{"formula": "monoclinic BiGa2In8", "sg": "C2/m", "xc": "DFT-r2SCAN", "resistivity times mean free path along worst axis [×10⁻¹⁶ Ω m²]": 12.7}
{"formula": "monoclinic CoNiP2Zr4", "sg": "Pm", "xc": "DFT-r2SCAN", "resistivity times mean free path along worst axis [×10⁻¹⁶ Ω m²]": 36.4}
{"formula": "tetragonal Si3W5", "sg": "I4/mcm", "xc": "DFT-r2SCAN", "resistivity times mean free path along worst axis [×10⁻¹⁶ Ω m²]": 17.7}
{"formula": "monoclinic Au2Ca8Ni", "sg": "C2/m", "xc": "DFT-r2SCAN", "resistivity times mean free path along worst axis [×10⁻¹⁶ Ω m²]": 30.2}
{"formula": "V4GeC2", "sg": "Cmcm", "xc": "DFT-r2SCAN", "resistivity times mean free path along worst axis [×10⁻¹⁶ Ω m²]": 19.3}
{"formula": "orthorhombic Rh6SiV5", "sg": "Immm", "xc": "DFT-r2SCAN", "resistivity times mean free path along worst axis [×10⁻¹⁶ Ω m²]": 85.7}
{"formula": "tetragonal Cu2GeTa", "sg": "P4/mmm", "xc": "DFT-r2SCAN", "resistivity times mean free path along worst axis [×10⁻¹⁶ Ω m²]": 22.6}
{"formula": "rhombohedral Ge4Ni2Pd", "sg": "R-3m", "xc": "DFT-r2SCAN", "resistivity times mean free path along worst axis [×10⁻¹⁶ Ω m²]": 23.9}